Simulation summary

At the r2SCAN+D3(BJ) level, Ir substituting for Se (site 2 of 2) in GaSe (P-6m2) (25% Ir) (remark: doubtful: the moment doesn't fit the electron count, so bands are partly filled on this k-mesh) shows a net spin moment of the cell of 0.528 μB and a largest spin moment on one atom of 0.536 μB.